r2SCAN + a Boltzmann size-effect model run on LiAg₂Ge [Fm3̄m, cubic], (001)-oriented single crystal, current in the (001) plane at 90° to [110], completely diffuse boundary scattering at the surfaces (remark: not checked against measurements; its bulk resistivity comes from a calculation that missed its lab check; the phonons aren't converged) finished: electrical resistivity at T = 295 K for a square cross-section interconnect line with 5 nm width = 36.8 uOhm cm, electrical resistivity at T = 295 K for a square cross-section interconnect line with 10 nm width = 24.6 uOhm cm, electrical resistivity at T = 295 K for a square cross-section interconnect line with 20 nm width = 18.6 uOhm cm
optB88-vdW//rev-vdW-DF2 run on cleavage of hydrogen from surface-bound CH₃NCH₂, with CH₃NCH and H both staying adsorbed, on Al₃Ti(110) terminated by aluminum (remark: not checked against measurements) finished: ΔrE for separately adsorbed species = 0.19 eV
TASK run on Y on Hf's site near the interface of monoclinic HfO2(001) on amorphous SiO2, d = 0.9 Å from interface 2 into the monoclinic HfO₂ layer, site with 7 O nearest neighbours (remark: one site in one model; the same calculation in HSE06 missed its lab check) finished: effective U for charge state 0 = 0.19 eV
transition-state theory on PBEsol with r2SCAN+rVV10's prefactor run on isolated Cu adatom on 2 ML of pseudomorphic Mo on Ta(110) (remark: not checked against measurements; the added element's arrangement is assumed) finished: per-path rate constant for hopping in the lowest-barrier direction at 25 °C = 2.9e+06 s⁻¹, per-path rate constant for hopping in the lowest-barrier direction at 100 °C = 3.8e+07 s⁻¹, per-path rate constant for hopping in the lowest-barrier direction at 250 °C = 7e+08 s⁻¹, per-path rate constant for hopping in the lowest-barrier direction at 400 °C = 3.5e+09 s⁻¹
GGA-PBEsol run on manganese substituted for aluminum at the coincidence interface of NiAl(110) and oxygen-terminated alpha-quartz SiO₂(0001), solute coverage 1 atom per 1.74 nm², 15:8 coincidence cell, 30° rotation, SiO₂ strained 2.9% and 0.8% (remark: not checked against measurements; an idealized interface, with no sites tried inside the SiO2; the partner has distorted) finished: solute segregation energy to the energetically preferred site from a substitutional site in bulk NiAl (negative if bound) = 0.08 eV
r²SCAN run on polar orthorhombic (Pca21) Hf₀.₅Zr₀.₅O₂ with C on 12.5% of the cation sites, mechanically free, single Hf₁₄Zr₁₄C₄O₆₄ SQS, monodomain, long axis as 1, polarization as 3, sign of P taken from the fluorite reference (remark: not checked against measurements; functionals disagree widely) finished: effective d33,f of a film clamped by its substrate, along c = -1.12 pm/V
rev-vdW-DF2 run on H overlayer of adatoms on Al-terminated Al₃Ta(110), slab cell with a surface area of 1.4 nm² (remark: not checked against measurements; the surface itself rearranges) finished: average formation energy per adsorbate at a coverage of 15.1 nm⁻², relative to gas-phase H₂ = -0.12 eV, average formation energy per adsorbate at a coverage of 17.2 nm⁻², relative to gas-phase H₂ = -0.10 eV, average formation energy per adsorbate at a coverage of 23.7 nm⁻², relative to gas-phase H₂ = -0.01 eV
optB88-vdW//rev-vdW-DF2 run on the reaction Si2H6* + Cl* → SiH3SiH2* + HCl* on Si-terminated MnP-type RhSi(011) (axes b < a < c) (remark: not checked against measurements; an adsorbate has partly split) finished: ΔrE for separately adsorbed species = 0.30 eV